First-principles data

Formula & Space group & System & Theory & Result \\
\hline
titanium zinc nitride (Ti$_3$ZnN) & #63 & (1 3 0) surface plane & r2SCAN+rVV10 & surface energy 2.29 J/m² \\
Br1 K1 O4 & #62 & - & HSE06 hybrid DFT & calculated energy gap 5.88 eV \\
BaPt3Si & P4mm & - & r2SCAN meta-GGA & formation energy per atom -0.90 eV atom⁻¹ \\
Y$_2$MgGa$_2$ intermetallic & #127 & (3 1 0) surface plane & r2SCAN meta-GGA & surface energy 1.28 J/m² \\
silver cadmium aluminum oxide (AgCd$_2$AlO$_4$) & #121 & - & r2SCAN meta-GGA & atomic volume 14.3 Å³ per atom \\
cadmium hafnium nitride (CdHfN$_2$) & #156 & - & r2SCAN meta-GGA & formation energy per atom -0.97 eV atom⁻¹ \\
scandium titanium oxide (ScTiO) & #129 & - & Meep, on r2SCAN & polarization extinction ratio (PER) of the wire grid at 365 nm 21.1 dB; transmission of the wire grid at 365 nm 66 % \\
lithium molybdenum bromide (Li$_2$MoBr$_6$) & #148 & - & r2SCAN+U+rVV10 & formation energy per atom -1.14 eV atom⁻¹ \\
As2 O8 Sr3 & #166 & - & MPB, on r2SCAN with the gap of HSE06 & shortest wavelength with anomalous dispersion in a waveguide 575 nm \\
C2 Hf1 N4 & #60 & - & r2SCAN+rVV10 & atomic volume 15.0 Å³ per atom \\
KHf4Se8 & R-3m & - & r2SCAN, from the Fermi surface & average plasma frequency 2.19 eV \\
hexagonal GaTe & #194 & donors: 10, acceptors: 10, bias: 0.8 & HSE06 with spin-orbit coupling, on the junction's k-mesh & calculated band gap of the junction material with spin-orbit coupling 0.76 eV \\